Calculated properties

Within r2SCAN+SOC, Nb_Ta in C4SiTaTi6 (space group #187) (substituted fraction x = 1/4) is found to have an electronic DOS in a window of about ±0.4 eV centered on the Fermi energy of 0.441 states/eV per atom.
Within rVV10, Cr substituting for Mn in MnTe2 (space group Cmcm) (1 in 8) is found to have an electronic DOS in a window of about ±0.4 eV centered on the Fermi energy of 0.374 states/eV per atom, a spin polarization around the Fermi energy of -7.94 %, a M_tot per cell of 0.687 μ_B and a largest atomic spin magnetic moment of 3.121 μ_B.
Ga substituting for Al in Ce3AlC (space group R-3m) (1 in 7) was studied in DFT-r2SCAN, where its electronic DOS in a window of about ±0.4 eV centered on the Fermi energy equals 1.179 states/eV per atom, its spin polarization around the Fermi energy equals 42.39 %, its M_tot per cell equals 15.48 μ_B and its largest atomic spin magnetic moment equals 0.676 μ_B.
Within DFT-HSE06, AsBi5Pd6Sb2 (space group #1) (close dopant pair) is found to have an electronic DOS in a window of about ±0.4 eV centered on the Fermi energy of 0.367 states/eV per atom.
Within r2SCAN+SOC, a neutral In interstitial in Pd8In2Bi (space group P4/mmm) (33-atom cell) is found to have an electronic DOS in a window of about ±0.4 eV centered on the Fermi energy of 0.332 states/eV per atom.
Neutral Pt_Zn in intermetallic Sr3Pt7Zn2 (space group #12) (48 atoms per supercell) was studied in SOGGA, where its electronic DOS in a window of about ±0.4 eV centered on the Fermi energy equals 0.511 states/eV per atom.
Neutral Sb_i in cobalt antimonide (Co2Sb3) (space group #167) (30 atoms per supercell) was studied in DFT-PBEsol (remark: doubtful: the average over energy may be far from the value at the Fermi level itself, and can even change the other way), where its electronic DOS in a window of about ±0.4 eV centered on the Fermi energy equals 0.673 states/eV per atom.
Mo2CrIr5 (space group Amm2) was studied in N12, where its electronic DOS in a window of about ±0.4 eV centered on the Fermi energy equals 0.740 states/eV per atom.
Within DFT-HSE06, Al_Ni (site 5 of 5) in intermetallic Co3Ni5Cu2 (space group #156) (doped with 20% aluminum) (remark: doubtful: the cell isn't fully relaxed) is found to have an electronic DOS in a window of about ±0.4 eV centered on the Fermi energy of 0.367 states/eV per atom, a spin polarization around the Fermi energy of -35.65 %, a M_tot per cell of 9.14 μ_B and a largest atomic spin magnetic moment of 2.176 μ_B.
intermetallic Mo6Ni7 (space group #166) was studied in DFT-PBEsol, where its electronic DOS in a window of about ±0.4 eV centered on the Fermi energy equals 1.183 states/eV per atom.
Neutral V_Mg (8-fold site) in intermetallic Ba3SrMg4 (space group #123) (32 atoms per supercell) was studied in DFT-r2SCAN, where its electronic DOS in a window of about ±0.4 eV centered on the Fermi energy equals 0.964 states/eV per atom.
hafnium tantalum molybdenum silicide (Hf2TaMoSi2) (space group #31) was studied in DFT-PBEsol, where its electronic DOS in a window of about ±0.4 eV centered on the Fermi energy equals 0.299 states/eV per atom.
Within DFT (LDA), a neutral Zr interstitial in Zr4SnS8 (space group R-3m) (26-atom cell) is found to have an electronic DOS in a window of about ±0.4 eV centered on the Fermi energy of 0.478 states/eV per atom.
Within DFT (LDA), intermetallic CoCuInBi (space group #31) is found to have an electronic DOS in a window of about ±0.4 eV centered on the Fermi energy of 0.628 states/eV per atom.
As3La8PtTe4 (space group #166) was studied in TM, where its electronic DOS in a window of about ±0.4 eV centered on the Fermi energy equals 0.605 states/eV per atom.
Within DFT-r2SCAN, Zn substituting for Si in Hf5Si3 (space group P63/mcm) (1 in 12) is found to have an electronic DOS in a window of about ±0.4 eV centered on the Fermi energy of 0.449 states/eV per atom.
Within DFT-PBEsol, P substituting for Ge (site 1 of 5) in Sn3Si3CGe5 (space group Cm) (1 in 15) is found to have an electronic DOS in a window of about ±0.4 eV centered on the Fermi energy of 0.156 states/eV per atom.
Neutral C_i in copper bismuth oxide (Cu6BiO8) (space group #225) (30 atoms per supercell) was studied in DFT-r2SCAN, where its electronic DOS in a window of about ±0.4 eV centered on the Fermi energy equals 0.469 states/eV per atom.
Neutral Mo_Zr (site 2 of 2) in zirconium molybdenum nitride (ZrMoN2) (space group #148) (48 atoms per supercell) was studied in DFT-PBEsol, where its electronic DOS in a window of about ±0.4 eV centered on the Fermi energy equals 0.327 states/eV per atom.
AuAg2 (space group I4/mmm) was studied in DFT-PBEsol, where its electronic DOS in a window of about ±0.4 eV centered on the Fermi energy equals 0.268 states/eV per atom.
Within vdW-DF3-opt1, Au_Cu in copper zirconium phosphide (CuZrP2) (space group #129) (substituted fraction x = 1/8) is found to have an electronic DOS in a window of about ±0.4 eV centered on the Fermi energy of 0.299 states/eV per atom.
Within DFT-HSE06, C substituting for O (next to 1 Rh) in Ba3CaRh2O9 (space group P-3m1) (1 in 18) (remark: doubtful: the cells may be in different spin or electronic states, so their differences needn't come from the stated change) is found to have an electronic DOS in a window of about ±0.4 eV centered on the Fermi energy of 0.026 states/eV per atom and a spin polarization around the Fermi energy of -78.74 %.
Zn_Cu in L12 AuCu3 (substituted fraction x = 1/24) was studied in r2SCAN+rVV10, where its electronic DOS in a window of about ±0.4 eV centered on the Fermi energy equals 0.289 states/eV per atom.
Si_Al (site 1 of 2) in intermetallic W3Mo3Al2 (space group #25) (substituted fraction x = 1/8) was studied in DFT-PBEsol, where its electronic DOS in a window of about ±0.4 eV centered on the Fermi energy equals 0.427 states/eV per atom.